Calculated properties

When the (010) surface of TiW3 [Immm] (8.9 Å film) is calculated with EAM (force field), the γ_surf is 2.2 J m-2.

When a (010)-oriented surface of CaMg5Se6 (calcium magnesium selenide) [C2/m] (5.9 Å thick film) is calculated with r²SCAN, the electron affinity χ is 4.3 eV.

When the intermetallic CoGa2(010) surface [Fddd] (6.5 Å thick film) is calculated with GGA-PBEsol, the density of states within about 0.2 eV of the Fermi energy is 0.810 states/eV per atom.

When a neutral Mo vacancy (next to 2 Ir, 10 Mo and 2 Pt) in Mo12Ir2PtAl [Pmm2] (32-atom cell) is calculated with HSE, the density of states within about 0.4 eV of the Fermi energy is 0.646 states/eV per atom.

When the neutral V_Hf defect (site 2 of 2) in Sc3InHf2N6 (scandium indium hafnium nitride) [Pm] (supercell size: 24 atoms, reference: pure elements) is calculated with r2SCAN+D3(BJ) (remark: doubtful: it includes the strain energy of another functional's geometry), the E_f is 3.9 eV.

We ran HSE on a (100)-oriented surface of LaIr2GaGe (lanthanum iridium gallium germanide) [P4/nmm] (8.4 Å thick film) and found that its calculated band gap is 0.0 eV.

We ran PET-OMat-S (machine-learned potential) on MoMnAs (molybdenum manganese arsenide) [F-43m] and found that its average volume per atom is 15 Å³/atom.

We ran r2SCAN+D3(BJ)-ATM on the neutral V_Cu defect (6-fold site) in intermetallic Ag7Cu3 [R-3m] (supercell of 40 atoms, under copper-rich conditions) and found that its E_f is 1.1 eV.